{"compound": "ionization equilibrium [Ca(C2H3O2)(H2O)6]⁺ ⇌ H⁺ + [Ca(C2H3O2)(OH)(H2O)4] + H2O in aqueous media", "system": "ligand, in any protonation state: acetate", "method": "ωB97M-V/SMD//B3LYP-D4 with 12 explicit outer waters", "remark": "this method missed its lab check; the method's mean absolute error on like measurements is 1.6 log units", "pK_a at 25 °C": 13.4, "standard Gibbs free energy of reaction at 25 °C [kJ mol⁻¹]": 76.4}
{"compound": "gaseous carbonyl fluoride (COF2)", "system": "F atom (bonded to C; one of 2 alike), gas phase, single molecule", "method": "CCSD(T) with a fixed core hole on r2SCAN+rVV10 geometries", "F 1s XPS chemical shift referenced to the F atom bonded to H in the free HF molecule [eV]": 1.25}
{"compound": "H/Si(111) (initially one H atop each surface Si) with 1.7 × 10¹⁴ cm⁻² of added HF", "system": "recoil ejection of F from the surface, F atom 0.10 Å below the topmost atom, with 1 F-Si bond to the surface, recoil along the outward surface normal, 1.15 nm² cell, 0 K", "method": "r2SCAN+rVV10 on r2SCAN geometries", "remark": "the same calculation in r2SCAN missed its lab check on differences between elements' cohesive energies", "single-point removal energy of neutral F with no geometry optimization [eV]": 6.61}
{"compound": "amorphous In-Ga-Zn oxide (In:Ga:Zn = 3:2:1)", "system": "O atom (bonded to 1 Ga and 3 Zn; 2.71 Å from the defect) at an O vacancy holding one H (charge +1; as H on metal; the missing O was bonded to 1 In, 1 Ga and 2 Zn; nearest metals In at 2.0 Å, Zn at 2.1 Å, Zn at 2.3 Å, Ga at 2.5 Å and In at 3.6 Å)", "method": "LAK on r2SCAN geometries", "remark": "such values missed their lab check; a learned potential made the glass; includes a lasting rearrangement of the glass", "C_Q(¹⁷O) [MHz]": -2.32}
{"compound": "H2(ads) → 2 H(ads) on Al/Sc-terminated Al3Sc(111), Cl precoverage 8.6 nm⁻²", "system": "in-plane cell area 1.16 nm²", "method": "harmonic transition-state theory on rev-vdW-DF2", "remark": "this method missed its lab check on clean surfaces' barriers", "log₁₀ of the forward rate constant k_f (s⁻¹) at 200 °C": 4.5, "log₁₀ of the forward rate constant k_f (s⁻¹) at 300 °C": 5.3, "log₁₀ of the forward rate constant k_f (s⁻¹) at 400 °C": 5.9, "log10 of the site-normalized backward rate constant in s⁻¹ at unit coverages, 300 °C": 4.4, "log10 γ (reaction probability per gas-phase collision with the surface, no blocking by the layer, 300 °C)": -6.0}
{"compound": "wurtzite ZnO (10-10) slab, initially bare and then modified by exchanging O for 2 Cl (1.5 per nm²)", "system": "recoil ejection of Zn from the surface, out-of-plane outward kick to Zn, surface bonds 2 Zn-O and 2 Zn-Cl, 2.85 Å below the highest atom, 1.34 nm² cell, T 0 K", "method": "r2SCAN molecular dynamics", "remark": "not checked against measurements; it probably comes clear as an ion, and the cost of making it neutral is counted; it probably has to squeeze past another atom", "recoil ejection threshold for Zn leaving as ZnCl [eV]": 13.5}
{"compound": "beta-Si3N4", "system": "Si_{N}–Al_{Si} complex, N site in a shell of 3 Si, mean radius 1.73 Å, charge states +1 and 0 with net moments of 1 μB and 0 μB respectively", "method": "hybrid DFT (HSE06)", "remark": "one charge is never the lowest (negative U); the pair isn't bound at some charges; such energies were too low in their lab check", "vertical luminescence energy for conduction-band electron capture, initial defect charge +1 [eV]": 2.93, "vertical electron photoionization energy of the defect in charge state 0 [eV]": 4.91, "vertical emission energy for radiative hole capture at charge state 0 [eV]": 0.86, "E_opt (vertical), hole photoionization to the valence band from charge +1 [eV]": 2.84}
{"compound": "In2O3 in the amorphous state", "system": "O atom (of a hydroxyl; neighbours In at 2.19 Å (which has 6 O), In at 2.32 Å (6 O), In at 2.43 Å (7 O); H at 0.976 Å; 0.98 Å from the defect) at interstitial H (charge +1; as a hydroxyl; nearest metals In at 2.4 Å, In at 2.7 Å, In at 2.7 Å, In at 2.8 Å and In at 2.8 Å), 1 eV line broadening, absolute energy scale set by the measured peak of ZnO", "method": "r2SCAN with a full core hole", "remark": "not checked against measurements; a learned potential made the glass", "O K-edge XAS peak cross-section (1st of 3 peaks) [Mb]": 1.13, "σ_abs at O K-edge peak 2 of 3 [Mb]": 0.85, "O K-edge XANES peak cross-section (peak 3 of 3) [Mb]": 0.39}
{"compound": "OsAl", "space_group": "Pm-3m", "system": "Hf migration by the vacancy mechanism, on Al's site, paired with a vacancy of Al, rich limits set by the pure elements or spontaneous vacancies, ignoring other compounds", "method": "DFT (r2SCAN)", "remark": "this method missed its lab check; diffusion in real samples may be far faster", "diffusion activation energy at the equilibrium vacancy concentration under Os-rich conditions [eV]": 6.53, "diffusion activation energy at the equilibrium vacancy concentration under Al-rich conditions [eV]": 7.41}
{"compound": "W(110), with half a layer of O in threefold hollows (2×1)", "system": "N atom (in H3N2; bonded to H and N, and to 2 W of the surface) of the adsorbed product of the step N2H4 → NHNH2* + H* (N2H4 dissociates at a bond to H), coverage 0.88 per nm²", "method": "r2SCAN+rVV10", "remark": "the product may have lower forms", "d(N–H) [Å]": 1.02, "bond distance R(N–N) [Å]": 1.44, "shortest adsorbate–surface N–W distance [Å]": 2.12, "longest N–W bond length to the surface [Å]": 2.17, "perpendicular height above the outermost heavy atom of the adsorbate-free substrate [Å]": 0.5}
{"compound": "Bi1 Sb1 Te3", "space_group": "P2/m", "system": "Al_{Sb}, ordered phase of the alloy, optimal growth conditions for incorporation, chemical potentials of -1.28 eV (Al) and -0.29 eV (Sb) relative to their elemental references", "method": "r2SCAN+rVV10 with HSE06 band edges", "remark": "an unsure finite-size correction; not checked against measurements", "defect formation energy of the 0 charge state for E_F at the valence band edge [eV]": 0.43, "energy of defect formation with the Fermi level at the gap centre [eV]": 0.43}
{"compound": "rutile TiO2", "system": "Mg_{Ti}–Mg_{Ti} complex, charge -1, spin 1/2, about C1 symmetry, nucleus: O with 3 Ti at 1.91 to 2.05 Å, 2.94 Å from the atom with the most spin", "method": "r2SCAN on HSE06 geometries", "remark": "this charge is never the stable one; in a test radical the isotropic part was over 25% off the all-electron value", "isotropic hyperfine parameter a for ¹⁷O [MHz]": -5.96, "¹⁷O anisotropic HFCC A_aniso (A∥ = A_iso + 2A_aniso) [MHz]": -6.31}
{"compound": "GaMe3 adsorbed on hydroxylated α-Al2O3(1-102), with 4.1 terminal OH and 4.1 bridging OH per nm²", "system": "non-dissociative adsorption, θ = 0.82 nm⁻²", "method": "ωB97M-V//r2SCAN+rVV10", "remark": "not checked against measurements", "ΔE_ads (negative means binding) [eV]": -1.32}
{"compound": "bare Si0.5Ge0.5(100) slab with surface dimers buckled in a p(2 × 2) pattern", "system": "Ru atom (bonded to H and 6 C, and to 2 Si and Ge of the surface) of intact adsorbed Ru(EtCp)2, surface coverage 0.82 nm⁻²", "method": "HSE06 ΔSCF on r2SCAN+rVV10 geometries", "remark": "not checked against measurements; one random arrangement of the alloy; partly dissociated, with a bond stretched by over 18%; less sure for a transition metal in a compound", "core-level Ru 3d5/2 binding-energy shift (relative to Ru bonded to 10 C in gaseous Ru(EtCp)2) [eV]": -0.15}
{"compound": "amorphous indium gallium oxide with an atomic In:Ga ratio of 1:1", "system": "In atom (bonded to 5 O at 2.04 to 2.27 Å), sample 5, generated by quenching, no defect introduced", "method": "HSE06 on r2SCAN geometries", "remark": "such values missed their lab check, which had only other elements; a learned potential made the glass; the sign means little, as η is near 1", "C_Q (e²qQ/h) of ¹¹⁵In [MHz]": -108}
{"compound": "a shorted capacitor of polar (Pca21) Hf0.5Zr0.5O2 (001) between N-ended TiN(111) electrodes", "system": "8 cation planes thick, ordered alloy, rock-salt TiN strained to fit the film, abrupt single-domain model, polarization counted from cubic fluorite, with 1/2 H added for each outermost cation at its top interface, at the bottom electrode", "method": "TASK on r2SCAN+rVV10 geometries", "remark": "the same calculation in r2SCAN+rVV10 missed its lab check; an electrode reconstructed; includes any change in the interface's bonding", "n-type Schottky barrier for P away from the electrode relative to P toward it [eV]": -1.75}